Computed values

unsupported (001) nanosheet comprising 3 cationic layers of t-Hf0.5Zr0.5O2 (P42/nmc), bare slab with cations ordered in alternating Hf and Zr planes, Miller indices for a 3.6 × 3.6 × 5.2 Å cell by r²SCAN+rVV10 (remark: not checked against measurements) => CN_eff (cation layer 1 from the surface, two-face average) 4.5, CN_eff (cation layer 2 from the surface, two-face average) 5.1
suspended 5-cation-layer-thick membrane cut parallel to the (110) plane of polar orthorhombic HfO2 (Pmn2_1), 3.4 × 5.1 × 3.8 Å cell setting, +1.5% equibiaxial strain, adsorbate-free by r²SCAN+rVV10 (remark: not checked against measurements) => CN_eff (cation layer 1 from the surface, two-face average) 5.3, CN_eff (cation layer 2 from the surface, two-face average) 6.75, CN_eff (cation layer 3 from the surface, two-face average) 6.7